Calculated properties

Calculations on Pb₂Sn₂HgS₅ (Cm) (+1.5% equibiaxial strain in (010), other strain components zero) with HSE06 (remark: without LO-TO splitting) yield a highest optical phonon frequency at Γ of 341 cm⁻¹.
With HSE06+D3(BJ), we obtain for SbP₃O₄F₄ (P1) (remark: without LO-TO splitting) a highest optical phonon frequency at Γ of 1013 cm⁻¹.
Calculations on PdCuZn (I4mm) with HSE06 (remark: doubtful: it relaxed to a cell whose proportions differ from the given one's by over 8%; without LO-TO splitting) yield a highest optical phonon frequency at Γ of 190 cm⁻¹.
With r2SCAN, we obtain for BeSiAs₂ (Pna2₁) (remark: without LO-TO splitting) a highest optical phonon frequency at Γ of 534 cm⁻¹.
With PBEsol, we obtain for Sr₅Sb₂OTe (P4/mmm) (remark: without LO-TO splitting) a highest optical phonon frequency at Γ of 318 cm⁻¹.
With MACE-MPA-0 (machine-learned potential), we obtain for MnFeAl₂ (P4/mmm) (+2% biaxial strain parallel to (100)) (remark: without LO-TO splitting) a highest optical phonon frequency at Γ of 304 cm⁻¹.
With rVV10, we obtain for La2CCl2 (P-3m1) (remark: without LO-TO splitting) a highest optical phonon frequency at Γ of 426 cm⁻¹.
Calculations on Ba₅Sb₂OSe (P4/mmm) with PBEsol (remark: without LO-TO splitting) yield a highest optical phonon frequency at Γ of 230 cm⁻¹.